Crystal & Space group & System & Method & Result \\
\hline
Sr2PtZn & R3m & - & rSCAN & DOS within ~0.2 eV of E$_{F}$ 0.579 states/eV per atom; average band velocity magnitude at E$_{F}$ 5.100 10⁵ m/s \\
Sn$_{6}$SiS$_{2}$O$_{6}$ & R3m, #160 & - & HSE & calculated E$_{g}$ 2.29 eV \\
GaTlNa₂Se₆ & Cm & - & r²SCAN & atomic volume 27.3 Å3/atom \\
brownmillerite In$_{2}$Sr$_{2}$O$_{5}$ & - & (100) biaxial strain, ε = +2.4% & DD-PBE0 & calculated smallest direct gap 3.094 eV \\